Within PBE+SOC, the Te_Se defect in AsNiSe [P213] (1 in 8) is found to have a density of states within about 0.4 eV of the Fermi energy of 0.502 states/eV per atom.
Within WC, B2O6ScY [R-3] is found to have a calculated max. energy gap near E_F of 4.426 eV and a calculated energy gap between occupied and unoccupied states of 4.426 eV.
Within PBEsol, the (10-10) surface plane of ordered Hf0.5Ti0.5C [R-3m] (4.6 Å film) is found to have an average nearest-neighbor distance of 2.072 Å, a distance between the top and bottom atomic planes of the slab of 3.724 Å and a closest atom–atom distance of 2.006 Å.
Within r²SCAN, the (001) surface plane of pyrite-type GeO2 (7.1 Å film) is found to have a valence band maximum below the vacuum level of 8.36 eV.
H6Na2O10SSe [P1] was studied in r²SCAN, where its E_form equals -1.28 eV per atom.
Within PET-MAD-S 1.6 (machine-learned potential), the S_Se defect (next to 1 Hf and 2 Ta) in a sheet of HfPtSe6Ta (1 in 18) is found to have a substitution energy of -0.40 eV.
The (100) surface plane of FeSi2V [P21] (13.7 Å film) was studied in PBEsol (remark: doubtful), where its average nearest-neighbor distance equals 2.310 Å, its distance between the top and bottom atomic planes of the slab equals 12.22 Å and its closest atom–atom distance equals 2.203 Å.
Within PET-OMat-S (machine-learned potential), the (11-20) surface plane of AgAl [P-6m2] (10.4 Å film) is found to have a γ_surf of 0.85 J/m^2.